{"compound": "InGaSeTe", "space_group": "P63mc", "system": "sheet, 2 layers", "method": "MS1", "remark": "doubtful", "valence band maximum below the vacuum level [eV]": 5.76}
{"compound": "Cd7HgSe7Te", "space_group": "Cm", "system": "neutral H interstitial, 32-atom cell, from the pure elements", "method": "mBEEF", "remark": "doubtful: it includes the strain energy of another functional's geometry", "E_f [eV]": 1.50}
{"compound": "orthorhombic Ca1 Cs1 I3", "space_group": "Cmcm", "system": "substitutional Br impurity at the I site (5-fold site), 1 in 18", "method": "DFT-HSE06", "computed largest E_g near the Fermi energy [eV]": 4.628, "computed highest occupied to lowest unoccupied eigenvalue gap [eV]": 4.628}
{"compound": "trigonal O6 Pb1 Ru1 Te1 (11-20) surface", "space_group": "P312", "system": "10.5 Å film", "method": "DFT-HSE06", "valence band maximum below the vacuum level [eV]": 6.26}
{"compound": "orthorhombic Al1 N1 Ti3", "space_group": "Cmcm", "method": "DFT-r2SCAN", "unit-cell parameter a [Å]": 3.059, "lattice constant b [Å]": 10.74, "cell length c [Å]": 8.414, "ρ [g/cm^3]": 4.436, "mean nearest-neighbor separation [Å]": 2.208, "mean interatomic distance between nitrogen and its 6 nearest neighbouring atoms [Å]": 2.084}
{"compound": "monoclinic Pb3 Se4 Sn2 Te1", "space_group": "Cm", "system": "neutral vacancy on the Pb sublattice (site 3 of 3), 30-atom cell", "method": "DFT-r2SCAN", "mean outward displacement of first-shell atoms from the defect site [Å]": 0.074, "displacement d_max of the most displaced host atom [Å]": 0.265}
{"compound": "tetragonal Au1 Pd9 Sn2", "space_group": "P4/mmm", "system": "neutral antisite Au on the Sn sublattice, 24-atom cell", "method": "DFT-HSE06", "density of states N(E) averaged over approximately E_F ± 0.4 eV [states/eV per atom]": 0.536}
{"compound": "WTiMo2Se8", "space_group": "Imm2", "method": "r2SCAN+rVV10", "density of states N(E) averaged over approximately E_F ± 0.4 eV [states/eV per atom]": 0.289}
{"compound": "cubic Al2 C1 Nb3", "space_group": "P4_132", "system": "substitutional Cr impurity at the Nb site, 8.33% Cr", "method": "mBJ", "cell spin magnetic moment [Bohr magnetons]": 0.989, "maximum local spin moment [Bohr magnetons]": 1.200}
{"compound": "Fr2RbNbTe4", "space_group": "I-42m", "system": "(100) surface, 18.4 Å film", "method": "DFT-HSE06", "minimum nearest-neighbour distance [Å]": 2.592}
{"compound": "hexagonal Hf1 Te2", "space_group": "P6_3mc", "system": "substitutional Sc impurity at the Hf site, 1 in 8", "method": "PET-OMat-S (machine-learned potential)", "remark": "doubtful: it includes the strain energy of another functional's geometry", "substitutional energy [eV]": -0.56}
{"compound": "monoclinic Cl6 Hg1 Pt1", "space_group": "C2/m", "method": "vdW-DF2", "remark": "doubtful: it includes the strain energy of another functional's geometry", "ΔH_f [eV per atom]": -0.63}